[r²SCAN ΔSCF on r²SCAN+rVV10 geometries] α-cristobalite SiO2 (101) with silanol number αOH = 4.9 nm⁻² (single silanols), surface O atom (bonded to Si, and to O of the adsorbate; 2.3 Å below the adsorbate-free surface's top heavy atom) beside adsorbed atomic O, surface coverage 0.61 nm⁻² (remark: its lab check passed, but had no case like this; at best metastable, as a reacted form is lower; a bond of the surface opens; less sure, as electrons probably drifted into a level that the hole pulls down): oxygen 1s ionisation energy referred to the adsorbate-free surface's vacuum level after calibration against a single measured line = 539.01 eV, O 1s BE shift from the substrate signal = 1.04 eV, O 1s XPS shift due to final-state effects, measured from the substrate's own peak = -0.30 eV
[PBEsol ΔSCF on r²SCAN+rVV10 geometries] HfO2 (amorphous, 6.7 surface OH per nm²), O atom (bonded to C and Si; O-C 1.41 Å, O-Si 1.68 Å) of intact adsorbed Si(OEt)4, surface coverage 0.84 nm⁻² (remark: its lab check passed, but had no case like this; one small patch, and a learned potential made the glass; a bond of the surface opens): oxygen 1s ionisation energy referred to the adsorbate-free surface's vacuum level after calibration against a single measured line = 536.52 eV, O 1s BE shift from the substrate signal = 2.01 eV